Ba4HF3Cl4 [I-42m] | PET-MAD-S 1.6 (machine-learned potential) | isotropic shear modulus μ (Hill approximation) 18.55 GPa | E_VRH 48.47 GPa | highest Gamma-point phonon wavenumber of the calculated cell 827.5 1/cm | enthalpy of mixing ΔH_mix from the P4/nmm end members BaFCl and BaHCl -3.232 meV/atom | Poisson's ratio ν_H in the Hill approximation 0.306 | polycrystalline longitudinal sound velocity 3.877 km s⁻¹